Y₃MoO₆ (space group R3̄) by r2SCAN meta-GGA (remark: doubtful: it includes the strain energy of another functional's geometry) -> heat of formation -3.25 eV per atom
Sc2AsSb (space group R-3m) by SevenNet-l3i5 (machine-learned potential) -> heat of formation -1.15 eV per atom
Cu₂GeSSe₂ (space group Cmc2₁) by r2SCAN meta-GGA -> heat of formation -0.32 eV per atom
Mn₂Fe₂Pt₄Ni₅ (space group Cm) by r2SCAN meta-GGA -> heat of formation -0.28 eV per atom
Hf₃Ti₃CN₂ (space group P31m) by BEEF-vdW (remark: doubtful: it includes the strain energy of another functional's geometry) -> heat of formation -0.99 eV per atom
In₄NP₂As (space group Pmm2) by PET-MAD-S 1.6 (machine-learned potential) -> heat of formation -0.23 eV per atom
Ti₄NbMoNi₂ (space group P4/mmm) by r²SCAN+rVV10 -> heat of formation -0.20 eV per atom
CdCl₃ (space group C2) by r2SCAN meta-GGA (remark: doubtful: it relaxed to a cell whose proportions differ from the given one's by over 8%) -> heat of formation -0.93 eV per atom
FeCo₇ (space group Fm3̄m) by PET-OMat-S (machine-learned potential) -> heat of formation 0.01 eV per atom
Pb₃Sn₂CdTe₆ (space group C2/m) by HSE06 hybrid DFT -> heat of formation -0.38 eV per atom
In₃PSb₂ (space group P4/mmm) by OFR2 (remark: doubtful: it includes the strain energy of another functional's geometry) -> heat of formation 0.17 eV per atom
BaAg4Se3 (space group Cmcm) by MACE-MPA-0 (machine-learned potential) -> heat of formation -0.57 eV per atom
Ir₄HgGa₃ (space group P4/mmm) by SCAN+rVV10 (remark: doubtful: it includes the strain energy of another functional's geometry) -> heat of formation -0.06 eV per atom
VSn2PtSe8 (space group P3m1) by r²SCAN+rVV10 -> heat of formation -0.51 eV per atom
InGaAl₂BSb₅ (space group Cm) by r2SCAN meta-GGA -> heat of formation -0.04 eV per atom
Li₃RhH₆ (space group C2/m) by MS1 (remark: doubtful: it includes the strain energy of another functional's geometry) -> heat of formation -0.46 eV per atom